Computed values

We ran HSE06 hybrid DFT on a pair made of P incorporated on the Si sublattice and O incorporated on the N sublattice in beta-trisilicon tetranitride (P63/m) (charge +1, spin 1/2, on the N site with 3 Si at a mean 1.73 Å, about Cs symmetry, nucleus: Si with 4 N at 1.70 to 1.78 Å, 2.89 Å from the atom with the most spin, mean of 2 alike) (remark: this charge is never the stable one) and found that its N↑ − N↓ in the atom's Voronoi cell is 0.002 electrons and its Nd↑ − Nd↓ in the atom's PAW sphere is 0.001 electrons. When a vacancy of Si in 3C-SiC (F-43m) (3C polytype, charge +1, spin 1/2, about C2v symmetry, nucleus: C with 3 Si at 1.86 to 1.87 Å, 3.44 Å from the atom with the most spin, mean of 2 alike) is calculated with r2SCAN on HSE06 geometries (remark: a lower, rearranged state exists; the state is in doubt; may be spin-contaminated), the N↑ − N↓ in the atom's Voronoi cell is -0.464 electrons. We ran DD-PBE0 on HSE06 geometries on a Ge-vacancy complex in Si (elemental silicon) (charge -1, spin 3/2, about C3v symmetry, nucleus: Si with 4 Si at 2.36 to 2.37 Å, 2.36 Å from the atom with the most spin, mean of 6 alike) (remark: the ground state is unsure) and found that its N↑ − N↓ in the atom's Voronoi cell is 0.043 electrons. We ran HSE06 hybrid DFT on Mn incorporated on the Hf sublattice in monoclinic hafnium dioxide (P21/c) (charge -2, spin 5/2, about C1 symmetry, nucleus: Mn with 7 O at 2.09 to 2.44 Å, part of the defect and with the most spin) and found that its N↑ − N↓ in the atom's Voronoi cell is 4.660 electrons, its Ns↑ − Ns↓ in the atom's PAW sphere is 0.018 electrons, its l = 1 component of the spin population in the atom's PAW sphere is 0.021 electrons and its Nd↑ − Nd↓ in the atom's PAW sphere is 4.544 electrons. We ran DD-PBE0 on HSE06 geometries on P on O's site in α-quartz SiO2 (P3221) (charge +1, spin 1, about C1 symmetry, nucleus: Si with 3 O at 1.59 Å and 1 P at 2.23 Å, 2.23 Å from the atom with the most spin) (remark: the ground state is unsure) and found that its N↑ − N↓ in the atom's Voronoi cell is 0.053 electrons.